Within r²SCAN+D3(BJ)-ATM, Na2SnF6 in P-31m is found to have a mean electronic relative permittivity of 1.964, a long-wavelength refractive index (mean over directions) of 1.401 and a birefringence (extraordinary less ordinary index) of 0.002.
MgCd2Zn3Te6 in Cm was studied in HSE06, where its computed smallest direct gap equals 1.837 eV.
Zr4AgSnC2 in P-6m2 was studied in MACE-MPA-0 (machine-learned potential) (remark: without LO-TO splitting), where its top optical phonon equals 464 cm⁻¹.
Within PBEsol, Ba5AsP7 in Cm (remark: doubtful) is found to have a mean electronic relative permittivity of 10.73 and a long-wavelength refractive index (mean over directions) of 3.275.
Within PBEsol, CsTlHfF6 in P312 is found to have a bulk modulus of 16 GPa.
RbCaH2F in P4/mmm was studied in r²SCAN+D3(BJ), where its volume equals 17.6 Å³ per atom.
As measured, unstrained WO3 (P21/c) has a band gap of 2.8 eV (approximate). cubic WO3 (applied [001]–[110] shear of +6.75%) was studied in PBEsol, where its computed band gap equals 0.50 eV.
As measured, PtGe2 (Pnnm) has a resistivity of 28.2 μΩ cm. PtGe2 in Fm-3m was studied in PBEsol (remark: doubtful: two programs disagree under PBEsol), where its resistivity at 300 K equals 21.2 μΩ cm.
Within PET-OMAD-S (machine-learned potential), MgZnO2 in P4/nmm (at 4.5 GPa) is found to have a mean lattice thermal conductivity at 300 K of 13.17 W/(m K), a lattice thermal conductivity across the c axis at 300 K of 13.68 W/(m K), a lattice thermal conductivity along the c axis at 300 K of 12.15 W/(m K) and a mean lattice thermal conductivity at 300 K with a single isotope of each element of 13.47 W/(m K).
Within PBEsol, YHfZn2 in P4/mmm is found to have a bulk modulus of 92 GPa.
CaGeP2O8 in C2/m (in the CaSnP2O8 lattice) was studied in HSE06+BSE, where its binding energy of the lowest direct exciton equals 1.198 eV and its refractive index at 589 nm with excitons equals 1.731.
Within r²SCAN, BaPd2Al3 in P6/mmm (in the BaCu2Al3 lattice) is found to have a resistivity times mean free path, ρλ (along c) of 9.767 10⁻¹⁶ Ω m².